Compound; Space group; Method; Remark; Mixing energy relative to Lu3NbO7 and Lu3TaO7 in the Cmcm structure [meV per atom]
Lu6TaNbO14; C2/m; PBE; doubtful: the cell and its end members may not have kept one structure; 0.092